Relaxed structures from a DFT study of the reaction Zn(C2H5)2(g) + H* → ZnC2H5* + C2H6(g) (exchange with a surface group; the molecule's C atom bonds to the surface group's H atom, and the rest of the molecule stays on the surface) at a surface Ga atom on H-covered GaN(0001)

They can include metastable forms and reference structures, such as a clean host or a free molecule. Learned potentials proposed many of the starting structures, and made any amorphous part.

A slab (B3C4F9Ga48H28N48Zn), relaxed in r2SCAN+rVV10 with the first 45 atoms held:
141
Lattice="11.0051 0 0 -5.5026 9.5307 0 0 0 30" pbc="T T F"
F 3.091 1.156 6
F 8.459 2.099 6
F -0.544 3.099 6
F -2.412 4.332 6
F 2.956 5.276 6
F 4.958 6.276 6
F 3.091 7.509 6
F -2.546 8.453 6
F -0.544 9.453 6
B 3.668 0 6.457
B -1.834 3.177 6.457
B 3.668 6.354 6.457
H 9.171 0 6.987
H 0.917 1.588 6.987
H 6.42 1.588 6.987
H 3.668 3.177 6.987
H 0.917 4.765 6.987
H 6.42 4.765 6.987
H -1.834 6.354 6.987
H -4.585 7.942 6.987
H 0.917 7.942 6.987
N 3.668 0 7.997
N 9.171 0 7.997
N 0.917 1.588 7.997
N 6.42 1.588 7.997
N -1.834 3.177 7.997
N 3.668 3.177 7.997
N 0.917 4.765 7.997
N 6.42 4.765 7.997
N -1.834 6.354 7.997
N 3.668 6.354 7.997
N -4.585 7.942 7.997
N 0.917 7.942 7.997
Ga 1.834 0 8.635
Ga 7.337 0 8.635
Ga -0.917 1.588 8.635
Ga 4.586 1.588 8.635
Ga 1.834 3.177 8.635
Ga 7.337 3.177 8.635
Ga -0.917 4.765 8.635
Ga 4.585 4.765 8.635
Ga -3.668 6.354 8.635
Ga 1.834 6.354 8.635
Ga -0.917 7.942 8.635
Ga 4.585 7.942 8.635
N 1.83 0 10.577
N 7.335 0 10.567
N -0.913 1.584 10.58
N 4.587 1.592 10.577
N 1.835 3.175 10.567
N 7.332 3.175 10.58
N -0.915 4.771 10.58
N 4.587 4.761 10.58
N -3.667 6.356 10.566
N 1.829 6.356 10.58
N -0.914 7.939 10.577
N 4.588 7.947 10.58
Ga 9.168 0 11.223
Ga 0.921 1.586 11.229
Ga 6.416 1.586 11.229
Ga -1.833 3.177 11.22
Ga 3.669 3.173 11.229
Ga 0.919 4.764 11.222
Ga 6.422 4.769 11.22
Ga -1.834 6.358 11.229
Ga 3.668 6.355 11.221
Ga -4.583 7.945 11.229
Ga 0.913 7.944 11.231
Ga -1.835 9.529 11.224
N 9.161 0 13.16
N 0.926 1.588 13.166
N 6.415 1.581 13.166
N -1.832 3.177 13.184
N 3.666 3.17 13.167
N 0.923 4.759 13.158
N 6.425 4.775 13.156
N -1.837 6.361 13.165
N 3.668 6.356 13.186
N -4.578 7.943 13.165
N 0.913 7.95 13.169
N -1.835 9.528 13.175
Ga -0.9 1.562 13.796
Ga 4.585 1.586 13.827
Ga 1.834 3.175 13.844
Ga 7.308 3.177 13.788
Ga 4.601 4.742 13.79
Ga -0.902 4.793 13.795
Ga -3.666 6.358 13.848
Ga 1.804 6.356 13.799
Ga -0.916 7.938 13.833
Ga 4.602 7.969 13.798
Ga -3.672 9.529 13.831
Ga 7.334 0.001 13.852
N 7.318 3.186 15.748
N 7.333 0.005 15.77
N 4.587 1.589 15.772
N 10.096 1.565 15.757
N 1.836 3.176 15.762
N -0.896 4.781 15.753
N 4.605 4.753 15.753
N -3.666 6.357 15.76
N 1.811 6.35 15.76
N -0.911 7.925 15.776
N 4.59 7.967 15.758
N -3.685 9.528 15.773
Ga -1.83 3.178 16.025
Ga 3.668 6.358 16.033
Ga -1.842 9.515 16.29
Ga 9.145 0.001 16.518
Ga 0.923 1.6 16.5
Ga 6.428 1.585 16.475
Ga 3.656 3.179 16.454
Ga 0.931 4.743 16.516
Ga 6.441 4.794 16.507
Ga -1.85 6.349 16.506
Ga 6.427 7.927 16.508
Ga 0.923 7.955 16.507
H 6.402 1.691 18.045
H 3.727 3.213 18.03
H 9.176 0.01 18.067
H 2.987 0.736 18.142
H 0.902 1.611 18.054
H 6.426 4.739 18.054
H 0.926 4.766 18.065
H -1.82 6.286 18.053
H 0.939 7.938 18.061
H 6.374 7.925 18.057
H -0.825 9.437 18.157
C 3.822 0.31 18.728
H -2.648 7.942 19.304
Zn 4.616 1.998 19.437
H 4.463 5.123 19.464
C -2.191 8.827 19.746
H 6.28 3.616 20.375
H -1.367 8.49 20.378
H -2.937 9.292 20.393
C 4.416 4.717 20.479
C 5.227 3.425 20.601
H 3.361 4.562 20.714
H 4.789 5.496 21.151
H 5.197 3.059 21.632

A slab (B3C4F9Ga48H28N48Zn), relaxed in r2SCAN+rVV10 with the first 45 atoms held:
141
Lattice="11.0051 0 0 -5.5026 9.5307 0 0 0 30" pbc="T T F"
F 3.091 1.156 6
F 8.459 2.099 6
F -0.544 3.099 6
F -2.412 4.332 6
F 2.956 5.276 6
F 4.958 6.276 6
F 3.091 7.509 6
F -2.546 8.453 6
F -0.544 9.453 6
B 3.668 0 6.457
B -1.834 3.177 6.457
B 3.668 6.354 6.457
H 9.171 0 6.987
H 0.917 1.588 6.987
H 6.42 1.588 6.987
H 3.668 3.177 6.987
H 0.917 4.765 6.987
H 6.42 4.765 6.987
H -1.834 6.354 6.987
H -4.585 7.942 6.987
H 0.917 7.942 6.987
N 3.668 0 7.997
N 9.171 0 7.997
N 0.917 1.588 7.997
N 6.42 1.588 7.997
N -1.834 3.177 7.997
N 3.668 3.177 7.997
N 0.917 4.765 7.997
N 6.42 4.765 7.997
N -1.834 6.354 7.997
N 3.668 6.354 7.997
N -4.585 7.942 7.997
N 0.917 7.942 7.997
Ga 1.834 0 8.635
Ga 7.337 0 8.635
Ga -0.917 1.588 8.635
Ga 4.586 1.588 8.635
Ga 1.834 3.177 8.635
Ga 7.337 3.177 8.635
Ga -0.917 4.765 8.635
Ga 4.585 4.765 8.635
Ga -3.668 6.354 8.635
Ga 1.834 6.354 8.635
Ga -0.917 7.942 8.635
Ga 4.585 7.942 8.635
N 1.83 0 10.577
N 7.335 0 10.567
N -0.913 1.585 10.58
N 4.587 1.592 10.577
N 1.835 3.175 10.567
N 7.332 3.175 10.581
N -0.915 4.77 10.58
N 4.587 4.761 10.58
N -3.667 6.356 10.566
N 1.829 6.355 10.58
N -0.915 7.939 10.577
N 4.588 7.947 10.58
Ga 9.169 0.001 11.222
Ga 0.921 1.586 11.231
Ga 6.415 1.587 11.229
Ga -1.833 3.177 11.221
Ga 3.668 3.173 11.229
Ga 0.918 4.762 11.224
Ga 6.422 4.769 11.221
Ga -1.834 6.358 11.229
Ga 3.668 6.355 11.22
Ga -4.582 7.945 11.229
Ga 0.913 7.944 11.229
Ga -1.835 9.53 11.223
N 9.163 0.002 13.158
N 0.926 1.589 13.169
N 6.414 1.582 13.167
N -1.833 3.177 13.187
N 3.664 3.169 13.167
N 0.922 4.757 13.161
N 6.425 4.775 13.156
N -1.838 6.36 13.165
N 3.667 6.355 13.185
N -4.578 7.943 13.165
N 0.913 7.949 13.166
N -1.836 9.528 13.174
Ga 7.335 -0.001 13.844
Ga -0.9 1.564 13.798
Ga 4.583 1.587 13.827
Ga 7.309 3.179 13.79
Ga 4.6 4.741 13.789
Ga -0.903 4.793 13.799
Ga -3.666 6.358 13.849
Ga 1.803 6.355 13.796
Ga -0.916 7.938 13.831
Ga 4.602 7.969 13.795
Ga -3.673 9.529 13.832
Ga 1.836 3.175 13.851
N 4.603 4.753 15.749
N 7.336 0.001 15.761
N 4.585 1.59 15.773
N 10.096 1.567 15.76
N 1.841 3.176 15.77
N 7.316 3.187 15.753
N -0.898 4.782 15.759
N 1.81 6.349 15.757
N -3.667 6.357 15.761
N -0.91 7.926 15.772
N 4.588 7.968 15.754
N -3.687 9.528 15.775
Ga -1.831 3.179 16.033
Ga 3.667 6.358 16.026
Ga -1.845 9.515 16.288
Ga 9.145 0.001 16.516
Ga 0.925 1.6 16.506
Ga 6.427 1.578 16.454
Ga 3.661 3.181 16.477
Ga 0.931 4.743 16.517
Ga 6.434 4.797 16.508
Ga -1.851 6.354 16.509
Ga 6.424 7.926 16.506
Ga 0.925 7.954 16.5
H 6.42 1.654 18.03
H 3.765 3.21 18.047
H 9.165 0.011 18.065
H 0.903 1.605 18.06
H 0.925 4.774 18.066
H 6.397 4.756 18.055
H -1.826 6.31 18.058
H 0.946 7.944 18.054
H 6.356 7.922 18.053
H -0.87 9.289 18.145
H 3.075 0.816 18.16
C 3.854 0.281 18.731
H -2.817 8.036 19.328
Zn 4.924 1.809 19.436
H 7.712 3.237 19.469
C -2.271 8.874 19.76
H 5.507 4.053 20.389
H -1.492 8.461 20.404
H -2.966 9.428 20.393
C 7.384 2.972 20.478
C 5.861 3.041 20.605
H 7.769 1.97 20.686
H 7.882 3.661 21.168
H 5.561 2.825 21.636

A slab (B3C2F9Ga48H22N48Zn), relaxed in r2SCAN+rVV10 with the first 45 atoms held:
133
Lattice="11.0051 0 0 -5.5026 9.5307 0 0 0 30" pbc="T T F"
F 3.091 1.156 6
F 8.459 2.099 6
F -0.544 3.099 6
F -2.412 4.332 6
F 2.956 5.276 6
F 4.958 6.276 6
F 3.091 7.509 6
F -2.546 8.453 6
F -0.544 9.453 6
B 3.668 0 6.457
B -1.834 3.177 6.457
B 3.668 6.354 6.457
H 9.171 0 6.987
H 0.917 1.588 6.987
H 6.42 1.588 6.987
H 3.668 3.177 6.987
H 0.917 4.765 6.987
H 6.42 4.765 6.987
H -1.834 6.354 6.987
H -4.585 7.942 6.987
H 0.917 7.942 6.987
N 3.668 0 7.997
N 9.171 0 7.997
N 0.917 1.588 7.997
N 6.42 1.588 7.997
N -1.834 3.177 7.997
N 3.668 3.177 7.997
N 0.917 4.765 7.997
N 6.42 4.765 7.997
N -1.834 6.354 7.997
N 3.668 6.354 7.997
N -4.585 7.942 7.997
N 0.917 7.942 7.997
Ga 1.834 0 8.635
Ga 7.337 0 8.635
Ga -0.917 1.588 8.635
Ga 4.586 1.588 8.635
Ga 1.834 3.177 8.635
Ga 7.337 3.177 8.635
Ga -0.917 4.765 8.635
Ga 4.585 4.765 8.635
Ga -3.668 6.354 8.635
Ga 1.834 6.354 8.635
Ga -0.917 7.942 8.635
Ga 4.585 7.942 8.635
N 1.828 0 10.58
N 7.337 0 10.566
N -0.914 1.585 10.581
N 4.588 1.591 10.579
N 1.833 3.177 10.565
N 7.334 3.177 10.579
N -0.914 4.769 10.581
N 4.588 4.763 10.579
N -3.668 6.354 10.566
N 1.829 6.353 10.58
N -0.915 7.937 10.58
N 4.587 7.947 10.58
Ga 9.17 0.001 11.227
Ga 0.919 1.591 11.229
Ga 6.421 1.587 11.224
Ga -1.833 3.177 11.225
Ga 3.666 3.177 11.223
Ga 0.918 4.763 11.229
Ga 6.421 4.767 11.224
Ga -1.835 6.353 11.227
Ga 3.667 6.355 11.222
Ga -4.585 7.941 11.226
Ga 0.918 7.944 11.226
Ga -1.835 9.529 11.222
N 9.164 0.003 13.164
N 0.923 1.597 13.167
N 6.425 1.583 13.159
N -1.832 3.177 13.191
N 3.661 3.177 13.154
N 0.923 4.757 13.167
N 6.425 4.771 13.159
N -1.841 6.352 13.164
N 3.665 6.358 13.184
N 0.92 7.95 13.164
N 6.422 7.935 13.164
N -1.837 9.527 13.184
Ga 1.806 -0.001 13.805
Ga -0.9 1.566 13.809
Ga 4.596 1.612 13.797
Ga 7.31 3.177 13.801
Ga 4.596 4.742 13.796
Ga -0.901 4.788 13.809
Ga 1.806 6.355 13.805
Ga -0.905 7.918 13.805
Ga 4.598 7.967 13.805
Ga 7.336 0.002 13.856
Ga 1.845 3.177 13.87
Ga 7.336 6.352 13.856
N 4.595 1.602 15.741
N 4.595 4.752 15.741
N 7.335 0.003 15.77
N -0.902 1.569 15.769
N 1.847 3.177 15.782
N 7.314 3.177 15.765
N -0.902 4.785 15.769
N 1.808 6.357 15.765
N 7.335 6.35 15.77
N -0.909 7.917 15.765
N 4.594 7.968 15.765
N -3.695 9.527 15.765
Ga 3.668 0.001 16.031
Ga -1.832 3.177 16.044
Ga 3.668 6.354 16.03
Ga 9.146 0.003 16.523
Ga 0.937 1.611 16.524
Ga 6.414 1.57 16.497
Ga 0.937 4.743 16.524
Ga 6.414 4.784 16.497
Ga -1.859 6.351 16.523
Ga 6.428 7.921 16.52
Ga 0.926 7.964 16.52
Ga 3.656 3.178 16.611
H 9.169 0.008 18.072
H 0.918 1.575 18.074
H 6.348 1.637 18.057
H 6.347 4.716 18.057
H 0.917 4.78 18.074
H -1.836 6.347 18.072
H 0.908 7.946 18.068
H 6.41 7.939 18.069
Zn 4.322 3.176 18.916
H 6.949 2.452 20.468
H 6.814 4.201 20.559
C 4.904 3.161 20.77
C 6.419 3.267 20.966
H 4.525 2.238 21.222
H 4.393 3.979 21.288
H 6.694 3.233 22.024

A slab (B3C4F9Ga48H28N48Zn), relaxed in r2SCAN+rVV10 with the first 45 atoms held:
141
Lattice="11.0051 0 0 -5.5026 9.5307 0 0 0 30" pbc="T T F"
F 3.091 1.156 6
F 8.459 2.099 6
F -0.544 3.099 6
F -2.412 4.332 6
F 2.956 5.276 6
F 4.958 6.276 6
F 3.091 7.509 6
F -2.546 8.453 6
F -0.544 9.453 6
B 3.668 0 6.457
B -1.834 3.177 6.457
B 3.668 6.354 6.457
H 9.171 0 6.987
H 0.917 1.588 6.987
H 6.42 1.588 6.987
H 3.668 3.177 6.987
H 0.917 4.765 6.987
H 6.42 4.765 6.987
H -1.834 6.354 6.987
H -4.585 7.942 6.987
H 0.917 7.942 6.987
N 3.668 0 7.997
N 9.171 0 7.997
N 0.917 1.588 7.997
N 6.42 1.588 7.997
N -1.834 3.177 7.997
N 3.668 3.177 7.997
N 0.917 4.765 7.997
N 6.42 4.765 7.997
N -1.834 6.354 7.997
N 3.668 6.354 7.997
N -4.585 7.942 7.997
N 0.917 7.942 7.997
Ga 1.834 0 8.635
Ga 7.337 0 8.635
Ga -0.917 1.588 8.635
Ga 4.586 1.588 8.635
Ga 1.834 3.177 8.635
Ga 7.337 3.177 8.635
Ga -0.917 4.765 8.635
Ga 4.585 4.765 8.635
Ga -3.668 6.354 8.635
Ga 1.834 6.354 8.635
Ga -0.917 7.942 8.635
Ga 4.585 7.942 8.635
N -0.915 1.584 10.58
N 4.586 1.593 10.58
N 1.835 3.179 10.567
N 7.332 3.178 10.58
N -0.913 4.769 10.58
N 4.587 4.762 10.577
N 1.83 6.353 10.577
N 7.335 6.354 10.567
N -0.914 7.938 10.579
N 4.587 7.946 10.577
N -3.674 9.529 10.58
N 1.836 9.528 10.566
Ga 3.668 -0.001 11.219
Ga 0.919 1.591 11.223
Ga 6.421 1.585 11.22
Ga -1.833 3.177 11.22
Ga 3.668 3.182 11.229
Ga 0.921 4.767 11.231
Ga 6.416 4.767 11.229
Ga -1.836 6.353 11.222
Ga 3.668 6.355 11.224
Ga 0.921 7.939 11.229
Ga 6.415 7.94 11.229
Ga 3.669 9.527 11.23
N 0.922 1.597 13.16
N 6.425 1.579 13.155
N -1.832 3.177 13.186
N 3.665 3.185 13.166
N 0.926 4.765 13.168
N 6.415 4.771 13.168
N -1.842 6.352 13.158
N 3.667 6.356 13.175
N 0.925 7.942 13.164
N 6.415 7.935 13.166
N -1.835 9.529 13.184
N 3.665 9.525 13.165
Ga -0.902 1.561 13.798
Ga 4.6 1.613 13.788
Ga 7.309 3.174 13.79
Ga -0.9 4.79 13.798
Ga 4.584 4.767 13.827
Ga 1.83 6.355 13.833
Ga 7.335 6.355 13.845
Ga -0.901 7.915 13.795
Ga 4.586 7.947 13.831
Ga -3.699 9.529 13.796
Ga 1.836 9.526 13.848
Ga 1.836 3.179 13.852
N 4.602 1.601 15.748
N 1.81 0.005 15.757
N -0.898 1.572 15.758
N 1.841 3.178 15.77
N 7.316 3.165 15.753
N -0.909 4.787 15.76
N 4.586 4.764 15.772
N 1.816 6.357 15.775
N 7.335 6.353 15.762
N -0.914 7.916 15.753
N 4.592 7.958 15.773
N 1.836 9.527 15.76
Ga -1.831 3.175 16.034
Ga -1.835 9.527 16.025
Ga 3.658 6.369 16.288
Ga 9.154 0.001 16.508
Ga 0.931 1.611 16.518
Ga 6.433 1.556 16.508
Ga 3.662 3.172 16.475
Ga 0.925 4.754 16.507
Ga 6.428 4.775 16.454
Ga -1.86 6.353 16.516
Ga -4.578 7.931 16.5
Ga 0.922 7.958 16.506
H 3.768 3.141 18.046
H 6.422 4.696 18.03
H 9.179 0.048 18.057
H 0.924 1.579 18.067
H 6.393 1.595 18.054
H 0.903 4.749 18.06
H -1.836 6.345 18.065
H 4.643 6.573 18.138
H -4.559 7.944 18.054
H 0.854 7.963 18.053
H 3.078 5.532 18.159
C 3.861 6.063 18.73
H 2.704 7.851 19.313
Zn 4.925 4.529 19.434
H 7.708 3.087 19.462
C 3.248 7.014 19.753
H 5.499 2.284 20.392
H 2.551 6.47 20.393
H 4.03 7.43 20.389
C 7.384 3.351 20.474
C 5.86 3.295 20.604
H 7.777 4.348 20.685
H 7.878 2.653 21.157
H 5.564 3.516 21.634

A slab (B3C4F9Ga48H28N48Zn), relaxed in r2SCAN+rVV10 with the first 45 atoms held:
141
Lattice="11.0051 0 0 -5.5026 9.5307 0 0 0 30" pbc="T T F"
F 3.091 1.156 6
F 8.459 2.099 6
F -0.544 3.099 6
F -2.412 4.332 6
F 2.956 5.276 6
F 4.958 6.276 6
F 3.091 7.509 6
F -2.546 8.453 6
F -0.544 9.453 6
B 3.668 0 6.457
B -1.834 3.177 6.457
B 3.668 6.354 6.457
H 9.171 0 6.987
H 0.917 1.588 6.987
H 6.42 1.588 6.987
H 3.668 3.177 6.987
H 0.917 4.765 6.987
H 6.42 4.765 6.987
H -1.834 6.354 6.987
H -4.585 7.942 6.987
H 0.917 7.942 6.987
N 3.668 0 7.997
N 9.171 0 7.997
N 0.917 1.588 7.997
N 6.42 1.588 7.997
N -1.834 3.177 7.997
N 3.668 3.177 7.997
N 0.917 4.765 7.997
N 6.42 4.765 7.997
N -1.834 6.354 7.997
N 3.668 6.354 7.997
N -4.585 7.942 7.997
N 0.917 7.942 7.997
Ga 1.834 0 8.635
Ga 7.337 0 8.635
Ga -0.917 1.588 8.635
Ga 4.586 1.588 8.635
Ga 1.834 3.177 8.635
Ga 7.337 3.177 8.635
Ga -0.917 4.765 8.635
Ga 4.585 4.765 8.635
Ga -3.668 6.354 8.635
Ga 1.834 6.354 8.635
Ga -0.917 7.942 8.635
Ga 4.585 7.942 8.635
N -0.915 1.584 10.58
N 4.586 1.594 10.58
N 1.835 3.179 10.567
N 7.332 3.178 10.581
N -0.913 4.769 10.58
N 4.587 4.762 10.577
N 1.83 6.353 10.577
N 7.335 6.354 10.567
N -0.914 7.938 10.58
N 4.587 7.946 10.577
N -3.674 9.53 10.58
N 1.835 9.529 10.566
Ga 3.668 -0.001 11.22
Ga 0.919 1.591 11.224
Ga 6.421 1.585 11.22
Ga -1.833 3.177 11.221
Ga 3.668 3.182 11.229
Ga 0.921 4.768 11.231
Ga 6.415 4.767 11.229
Ga -1.837 6.353 11.222
Ga 3.667 6.355 11.224
Ga 0.92 7.94 11.229
Ga 6.415 7.941 11.229
Ga 3.669 9.527 11.229
N 0.922 1.597 13.161
N 6.424 1.579 13.156
N -1.832 3.177 13.186
N 3.664 3.185 13.167
N 0.926 4.765 13.169
N 6.414 4.772 13.167
N -1.843 6.352 13.158
N 3.666 6.357 13.174
N 0.924 7.942 13.165
N 6.415 7.936 13.166
N -1.836 9.53 13.185
N 3.665 9.525 13.165
Ga 4.6 1.613 13.79
Ga 10.102 1.561 13.799
Ga 7.309 3.175 13.789
Ga -0.9 4.791 13.798
Ga 4.583 4.767 13.827
Ga 1.83 6.356 13.833
Ga 7.335 6.355 13.844
Ga -0.901 7.916 13.795
Ga 4.586 7.947 13.831
Ga -3.7 9.53 13.797
Ga 1.836 9.527 13.849
Ga 1.836 3.179 13.852
N 4.603 1.601 15.75
N 1.81 0.005 15.758
N -0.899 1.572 15.758
N 1.84 3.179 15.77
N 7.316 3.167 15.751
N -0.909 4.787 15.76
N 4.584 4.764 15.773
N 1.816 6.357 15.775
N 7.335 6.353 15.761
N -0.915 7.916 15.754
N 4.592 7.959 15.773
N 1.836 9.528 15.76
Ga -1.831 3.176 16.032
Ga -1.835 9.527 16.026
Ga 3.658 6.37 16.289
Ga 9.153 0.001 16.51
Ga 0.931 1.612 16.518
Ga 6.435 1.557 16.508
Ga 3.66 3.172 16.476
Ga 0.925 4.755 16.506
Ga 6.426 4.775 16.453
Ga -1.861 6.353 16.516
Ga -4.578 7.931 16.5
Ga 0.921 7.959 16.505
H 3.761 3.143 18.046
H 6.421 4.697 18.029
H 9.179 0.043 18.058
H 0.922 1.583 18.067
H 6.403 1.601 18.055
H 0.904 4.751 18.06
H -1.842 6.342 18.065
H 4.634 6.593 18.141
H -4.558 7.94 18.055
H 0.852 7.964 18.052
H 3.078 5.536 18.154
C 3.856 6.071 18.727
H 2.685 7.847 19.32
Zn 4.917 4.54 19.433
H 7.72 3.162 19.504
C 3.232 7.01 19.755
H 5.494 2.278 20.339
H 2.537 6.457 20.388
H 4.01 7.425 20.398
C 7.358 3.374 20.515
C 5.832 3.287 20.595
H 7.724 4.369 20.782
H 7.843 2.659 21.187
H 5.5 3.468 21.623

A slab (B3C4F9Ga48H28N48Zn), relaxed in r2SCAN+rVV10 with the first 45 atoms held:
141
Lattice="11.0051 0 0 -5.5026 9.5307 0 0 0 30" pbc="T T F"
F 3.091 1.156 6
F 8.459 2.099 6
F -0.544 3.099 6
F -2.412 4.332 6
F 2.956 5.276 6
F 4.958 6.276 6
F 3.091 7.509 6
F -2.546 8.453 6
F -0.544 9.453 6
B 3.668 0 6.457
B -1.834 3.177 6.457
B 3.668 6.354 6.457
H 9.171 0 6.987
H 0.917 1.588 6.987
H 6.42 1.588 6.987
H 3.668 3.177 6.987
H 0.917 4.765 6.987
H 6.42 4.765 6.987
H -1.834 6.354 6.987
H -4.585 7.942 6.987
H 0.917 7.942 6.987
N 3.668 0 7.997
N 9.171 0 7.997
N 0.917 1.588 7.997
N 6.42 1.588 7.997
N -1.834 3.177 7.997
N 3.668 3.177 7.997
N 0.917 4.765 7.997
N 6.42 4.765 7.997
N -1.834 6.354 7.997
N 3.668 6.354 7.997
N -4.585 7.942 7.997
N 0.917 7.942 7.997
Ga 1.834 0 8.635
Ga 7.337 0 8.635
Ga -0.917 1.588 8.635
Ga 4.586 1.588 8.635
Ga 1.834 3.177 8.635
Ga 7.337 3.177 8.635
Ga -0.917 4.765 8.635
Ga 4.585 4.765 8.635
Ga -3.668 6.354 8.635
Ga 1.834 6.354 8.635
Ga -0.917 7.942 8.635
Ga 4.585 7.942 8.635
N -0.915 1.584 10.58
N 4.586 1.593 10.58
N 1.835 3.179 10.567
N 7.332 3.178 10.58
N -0.913 4.77 10.58
N 4.587 4.762 10.577
N 1.83 6.353 10.577
N 7.335 6.354 10.567
N -0.914 7.938 10.58
N 4.588 7.946 10.577
N -3.674 9.529 10.58
N 1.835 9.529 10.566
Ga 3.668 -0.001 11.22
Ga 0.919 1.591 11.223
Ga 6.421 1.585 11.22
Ga -1.833 3.177 11.22
Ga 3.669 3.182 11.229
Ga 0.921 4.768 11.23
Ga 6.416 4.767 11.229
Ga -1.837 6.354 11.223
Ga 3.668 6.355 11.224
Ga 0.92 7.94 11.229
Ga 6.416 7.94 11.23
Ga 3.669 9.527 11.229
N 0.923 1.596 13.159
N 6.425 1.579 13.156
N -1.833 3.177 13.185
N 3.665 3.185 13.167
N 0.926 4.765 13.167
N 6.415 4.772 13.167
N -1.844 6.353 13.159
N 3.667 6.357 13.174
N 0.924 7.942 13.165
N 6.415 7.935 13.167
N -1.835 9.529 13.185
N 3.665 9.524 13.165
Ga -0.902 1.561 13.796
Ga 4.601 1.613 13.79
Ga 1.836 3.179 13.849
Ga 7.308 3.175 13.79
Ga -0.9 4.791 13.797
Ga 4.584 4.768 13.827
Ga 1.83 6.356 13.832
Ga 7.334 6.353 13.849
Ga -0.901 7.915 13.796
Ga 4.586 7.947 13.832
Ga -3.699 9.529 13.797
Ga 1.836 9.527 13.849
N 1.811 0.004 15.758
N -0.897 1.572 15.755
N 4.604 1.601 15.751
N 1.839 3.178 15.767
N 7.317 3.167 15.751
N -0.909 4.788 15.758
N 4.586 4.765 15.772
N 7.333 6.35 15.767
N 1.816 6.357 15.773
N -0.913 7.917 15.755
N 4.592 7.959 15.774
N 1.836 9.528 15.761
Ga -1.83 3.175 16.027
Ga -1.835 9.527 16.027
Ga 3.659 6.37 16.289
Ga 9.155 0.003 16.507
Ga 0.931 1.611 16.516
Ga 6.437 1.558 16.511
Ga 3.66 3.174 16.467
Ga 0.924 4.754 16.502
Ga 6.426 4.771 16.468
Ga -1.861 6.353 16.516
Ga -4.579 7.931 16.503
Ga 0.923 7.958 16.507
H 3.756 3.141 18.041
H 6.407 4.672 18.042
H 9.184 0.058 18.054
H 0.926 1.585 18.065
H 6.407 1.608 18.059
H 0.902 4.747 18.057
H 3.031 5.574 18.144
H -1.834 6.345 18.065
H 4.663 6.51 18.144
H -4.563 7.946 18.057
H 0.861 7.96 18.055
C 3.84 6.055 18.724
H 2.78 7.903 19.302
Zn 4.764 4.442 19.448
C 3.275 7.038 19.743
H 6.562 2.999 20.417
H 2.547 6.534 20.382
H 4.077 7.411 20.383
H 5.021 2.18 20.481
C 5.508 3.141 20.678
C 5.369 3.518 22.156
H 4.323 3.639 22.448
H 5.876 4.457 22.385
H 5.798 2.753 22.811
